Simulation summary

α-Al₂O₃(0001)-supported Re_2 cluster (bare support), lowest heaped or upright form by r2SCAN+rVV10 -> smallest Re-Re separation within the cluster 2.16 Å, closest contact with a surface O atom 2.16 Å, cluster net charge from Bader analysis 0.15 e, Hirshfeld net spin population N↑ − N↓ of the cluster 1.8 μB, adhesion energy from a single-point free-cluster reference at the supported geometry (positive if bound) 3.52 eV